Computed values

At the transition-state theory on optB88-vdW//r2SCAN+rVV10 level, the reaction O-H* + Ru(EtCp)(dmpd) → O-Ru(EtCp)* + Hdmpd (Ru(EtCp)(dmpd) = (2,4-dimethylpentadienyl)(ethylcyclopentadienyl)ruthenium) on β-Si3N4(0001) with 6.0 OH and 6.0 NH per nm² (1.50 nm² cell, gas at 10 Pa) (remark: r2SCAN+rVV10 missed its lab check on sticking probabilities; the slab has a lower form) shows an Arrhenius activation energy at 250 °C, relative to the adsorbed state of 0.96 eV, a common logarithm of the forward reaction rate coefficient (per second, from the adsorbed state) at 250 °C of 3.3, a log10 of the back-reaction rate constant in s⁻¹ at 250 °C of 9.4 and a log10 of the probability of reaction per gas-surface collision at 250 °C of -7.5. At the transition-state theory on optB88-vdW//r2SCAN+rVV10 level, the reaction O-H* + Ru(EtCp)(dmpd) → O-Ru(EtCp)* + Hdmpd (Ru(EtCp)(dmpd) = (2,4-dimethylpentadienyl)(ethylcyclopentadienyl)ruthenium) at a full inhibitor layer of acetic acid (bound by AcOH + OH* → C2H3O2* + H2O; 3.4 per nm²), less one molecule per cell, on a-SiO2 (4.1 OH/nm²) (1.45 nm² surface unit cell, gas-phase pressure of 10 Pa) (remark: not checked against measurements; one patch of a glass that a learned potential made; the slab has a lower form; with estimated vibrations) shows an Arrhenius activation energy at 250 °C, relative to the adsorbed state of 1.26 eV, a common logarithm of the forward reaction rate coefficient (per second, from the adsorbed state) at 250 °C of 1.4, a log10 of the back-reaction rate constant in s⁻¹ at 250 °C of 4.0, an E_a,des of the gaseous product at 250 °C (Arrhenius) of 1.35 eV, a lg(k_des/s⁻¹) for gaseous product desorption, T = 250 °C of 6.6 and a log10 of the probability of reaction per gas-surface collision at 250 °C of -8.4. According to transition-state theory on rev-vdW-DF2//r2SCAN+rVV10, the reaction [C2H6N]* + MoO2Cl2 → Cl* + [C2H6N]MoO2Cl at a full inhibitor layer of (dimethylamino)trimethylsilane (bound by SiMe3(NMe2) → SiC3H9* + C2H6N*; 0.8 per nm²) on bare amorphous HfO2 surface (1.19 nm² surface unit cell, gas-phase pressure of 10 Pa) (remark: not checked against measurements; from a constrained structure, not a true saddle; one patch of a glass that a learned potential made; with estimated vibrations) has an Arrhenius activation energy at 400 °C, relative to the adsorbed state of 1.27 eV, a common logarithm of the forward reaction rate coefficient (per second, from the adsorbed state) at 400 °C of 3.7 and a log10 of the probability of reaction per gas-surface collision at 400 °C of -5.0. According to transition-state theory on optB88-vdW//r2SCAN+rVV10, the reaction MoOF4 → MoF4* + O* at a full inhibitor layer of bis(dimethylamino)dimethylsilane (bound by SiMe2(NMe2)2 → SiC4H12N* + C2H6N*; 1.3 per nm²) on bare W(110) (1.48 nm² cell, gas at 10 Pa) (remark: not checked against measurements; from a constrained structure, not a true saddle; the top may be a constrained point on the way into the layer; with estimated vibrations) has an Arrhenius activation energy at 400 °C, relative to the adsorbed state of 0.26 eV, a common logarithm of the forward reaction rate coefficient (per second, from the adsorbed state) at 400 °C of 11.7, a log10 of the back-reaction rate constant in s⁻¹ at 400 °C of 2.6 and a log10 of the probability of reaction per gas-surface collision at 400 °C of 0.0. According to transition-state theory on r2SCAN+rVV10, the reaction O-H* + MoCl5 → O-MoCl4* + HCl at a full inhibitor layer of butyltrihydroxysilane (bound by Si(nBu)(OH)3 + OH* → SiC4H11O3* + H2O; 3.6 per nm²), less one molecule per cell, on a-Al2O3 (7.2 OH/nm²) (1.11 nm² surface unit cell, gas-phase pressure of 10 Pa) (remark: not checked against measurements; an unconfirmed saddle; one patch of a glass that a learned potential made; the reference layer relaxed to a lower form; the slab has a lower form; with estimated vibrations) has an Arrhenius activation energy at 400 °C, relative to the adsorbed state of 0.29 eV, a log10(ν / s⁻¹) of the reaction out of the adsorbed state at 400 °C of 13.2, a common logarithm of the forward reaction rate coefficient (per second, from the adsorbed state) at 400 °C of 11.0 and a log10 of the probability of reaction per gas-surface collision at 400 °C of 0.0. At the transition-state theory on optB88-vdW//r2SCAN+rVV10 level, the reaction Ru(tmm)(CO)3 → Ru(tmm)(CO)2* + CO* (Ru(tmm)(CO)3 = tricarbonyl(trimethylenemethane)ruthenium) at a full inhibitor layer of benzenethiol (bound by PhSH → C6H5* + S* + ½ H2; 1.9 per nm²) on bare (0001) face of ruthenium (1.57 nm² surface unit cell, gas-phase pressure of 10 Pa) (remark: not checked against measurements; from a constrained structure, not a true saddle; the inhibitors move aside, over an unknown barrier; the top may be a constrained point on the way into the layer; with estimated vibrations) shows an Arrhenius activation energy at 250 °C, relative to the adsorbed state of 0.90 eV, a common logarithm of the forward reaction rate coefficient (per second, from the adsorbed state) at 250 °C of 4.2, a log10 of the back-reaction rate constant in s⁻¹ at 250 °C of -3.2 and a log10 of the probability of reaction per gas-surface collision at 250 °C of -7.6.